Simulation summary

Formula	Case	Method	Closest Cl···Co contact, Cl of the molecule to Co of the surface [Å]	Closest Hf···Co contact, Hf of the molecule to Co of the surface [Å]	Height of the precursor Hf atom above the topmost heavy atom of the undisturbed layer [Å]	Q_Bader(adsorbate) [e]
bare Co(0001) surface	HfCl4 adsorbed on a full inhibitor layer of (dimethylamino)trimethylsilane (bound by SiMe3(NMe2) → SiC5H14N* + ½ H2; 2.0 per nm²), less one molecule per cell,, 1.47 nm² cell	r²SCAN+rVV10	2.44	2.42	-2.9	-0.60